Formula	Space group	Case	Theory	Remark	Result
AgHg2BSe4	I-4	(100) surface, 11.5 Å film	r2SCAN	-	surface energy 0.41 J/m²
Mg₂Ir₂Si(100) surface	No. 127	9.1 Å slab	r2SCAN	doubtful	density of states within about 0.2 eV of the Fermi level 0.474 states/eV per atom
YCoRuGe2	I-4m2	(100) surface, 8.1 Å film	r2SCAN	doubtful: it includes the strain energy of another functional's geometry	surface energy 1.99 J/m²
SnS2	R-3m	Ca substituting for Sn (site 2 of 2), 1 in 12	RS-DDH	-	net spin moment of the cell 2 μB
In₃Te₄	No. 166	Ge dopant on an In site (site 1 of 2), 1 out of 12	r2SCAN+D3(BJ)	-	substitution energy 0.91 eV
Hf₂Rh₆C(111) surface	No. 225	13.7 Å slab	HSE12	-	density of states within about 0.2 eV of the Fermi level 0.557 states/eV per atom
Al₅SiAs₂Sb₄	No. 8	distant dopant pair	PET-MAD-S 1.6 (machine-learned potential)	-	interaction energy of the pair (negative for attraction) 0.262 eV
Ag₅CuAl₄	No. 6	Au dopant on an Ag site (site 4 of 5), 1 out of 20	r2SCAN	-	density of states within about 0.4 eV of the Fermi level 0.251 states/eV per atom
β-Nb2C	P-31m	As substituting for Nb, 1 in 18	PBEsol	-	density of states within about 0.4 eV of the Fermi level 0.469 states/eV per atom
ordered Si₀.₅Ge₀.₁₂₅Sn₀.₃₇₅	No. 146	neutral Sn-on-Ge antisite defect, 32 atoms per supercell, pure elements as reference	PET-OMat-S (machine-learned potential)	-	defect formation energy -0.07 eV
Pd7BiTe2	I4/mmm	(100) surface, 6.5 Å film	PBEsol	-	work function 4.48 eV
HfSn₃S₅Se₃	No. 6	sheet, 2 monolayers	HSE06+D3	doubtful	electron affinity 5.48 eV
LiTl(110) surface	No. 221	16.9 Å slab	PBEsol	-	density of states within about 0.2 eV of the Fermi level 0.349 states/eV per atom
CaMgY₂Au₄	No. 166	Ti dopant on a Ca site, 1 out of 4	PBEsol	-	density of states within about 0.4 eV of the Fermi level 0.588 states/eV per atom
Ti₅Pd₆Al	No. 71	-	PET-OMat-S (machine-learned potential)	-	energy of formation -0.60 eV per atom
WTi₂S₆	No. 162	-	LDA	doubtful	energy of formation -1.08 eV per atom
MnB	Cmcm	(001) surface, 17.6 Å film	r2SCAN	-	net moment 1.09 μB per atom
Zn2SSe	Pmm2	Te substituting for S (site 1 of 3), 1 in 6	LDA	doubtful: it includes the strain energy of another functional's geometry	substitution energy 1.50 eV
TiRh2Sn	I4/mmm	(100) surface, 6.1 Å film	r2SCAN	-	mean distance to the nearest neighbour 2.680 Å; distance between the film's outermost nuclei 4.619 Å; shortest distance between two atoms 2.637 Å
CaScSe₂	No. 129	-	LDA	-	calculated band gap 0.00 eV
Ti₅Ru₆Al(001) surface	No. 71	6.4 Å slab	r2SCAN	-	mean distance to the nearest neighbour 2.577 Å; distance between the film's outermost nuclei 4.319 Å; shortest distance between two atoms 2.559 Å
Li₄SrAs₂	No. 166	S dopant on an As site, 1 out of 14	optB88-vdW	doubtful	net spin moment of the cell 0.249 μB; largest spin moment on one atom 0.005 μB
ordered Ge₀.₂₅Si₀.₇₅(100) surface	No. 59	7.8 Å thick hydrogen-passivated film	r2SCAN	-	calculated band gap 1.45 eV
MnFe₃Pt₄Ni₈	No. 25	-	HSE06	-	density of states within about 0.4 eV of the Fermi level 0.215 states/eV per atom; spin polarisation near the Fermi level -3.13 %; largest spin moment on one atom 3.995 μB